{"formula": "diamond-cubic Ge", "case": "substitutional Au impurity, at the measured lattice, charge 0, spin 1/2, about Cs symmetry, nucleus: Au with 4 Ge at 2.42 to 2.48 Å, part of the defect, 2.48 Å from the atom with the most spin", "xc": "r²SCAN on HSE06 geometries", "remark": "transition-metal guests' couplings missed their lab check; sensitive to the k-mesh; rough, as it's sensitive to the k-mesh; the orbital term is left out, and may be large", "isotropic part of the ¹⁹⁷Au hyperfine tensor [MHz]": -29.0, "dipolar part T of the ¹⁹⁷Au hyperfine coupling (A∥ = a_iso + 2T) [MHz]": 12.3}